Simulation summary

Sr8InN4 in R-3m
functional: DFT (PBEsol)
cell volume per atom: 30 Å^3/atom